Calculated properties

1. B2 NiGa in Pm-3m, -3% biaxial strain in the (110) plane: SevenNet-0 (machine-learned potential) E_strained − E_unstrained 14.22 meV/atom, mean in-plane normal stress in the tension-positive convention -6.617 GPa
2. rutile TiO2 in P42/mnm, +1.5% biaxial strain in the (001) plane, other dimensions held: Buckingham (force field) E_strained − E_unstrained 7.453 meV/atom, mean in-plane normal stress in the tension-positive convention 7.559 GPa
3. N2TiV in No. 25, +2% (010) biaxial strain, out-of-plane dimension fixed: PET-MAD-S 1.6 (machine-learned potential) E_strained − E_unstrained 16.01 meV/atom, mean in-plane normal stress in the tension-positive convention 14.04 GPa
4. GeSi2 in P-3m1, -1% biaxial strain in the (0001) plane: Tersoff (force field) E_strained − E_unstrained 2.714 meV/atom, mean in-plane normal stress in the tension-positive convention -2.112 GPa
5. beta-trisilicon tetranitride in No. 176, +1.6% axial strain in the [0001] direction: MACE-MPA-0 (machine-learned potential) E_strained − E_unstrained 3.688 meV/atom, uniaxial stress σ (positive in tension) 6.897 GPa
6. ordered W0.5Mo0.5O3, 2D slab, ΔL/L0 = +2% along the in-plane direction orthogonal to a shortest lattice vector, other dimensions clamped: PET-OMAD-S (machine-learned potential) E_strained − E_unstrained 2.941 meV/atom, uniaxial stress (tension positive) 2.300 N/m
7. SiO2 in P6422, +0.8% biaxial strain in the (0001) plane: Vashishta (force field) E_strained − E_unstrained 0.436 meV/atom, mean in-plane normal stress in the tension-positive convention 0.621 GPa
8. CrGeTe3 in No. 148, +2% (0001) biaxial strain, out-of-plane dimension fixed: SevenNet-l3i5+D3(BJ) (machine-learned potential) E_strained − E_unstrained 7.280 meV/atom, mean in-plane normal stress in the tension-positive convention 2.051 GPa
9. zinc-blende CdSe in F-43m, +3% uniaxial strain along [001]: revPBE+D3(BJ) E_strained − E_unstrained 1.532 meV/atom, uniaxial stress σ (positive in tension) 0.610 GPa
10. zinc-blende gallium mononitride in No. 216, +2% biaxial strain parallel to (001): optB88-vdW E_strained − E_unstrained 6.147 meV/atom, mean in-plane normal stress in the tension-positive convention 4.204 GPa
11. indium(II) telluride in No. 187, +1.5% biaxial strain parallel to (0001): PET-OMat-S+D3(BJ) (machine-learned potential) E_strained − E_unstrained 3.036 meV/atom, mean in-plane normal stress in the tension-positive convention 0.879 GPa
12. HfZrN2 in P-3m1, +1.5% uniaxial strain along [11-20]: MACE-MPA-0 (machine-learned potential) E_strained − E_unstrained 3.256 meV/atom, uniaxial stress σ (positive in tension) 5.770 GPa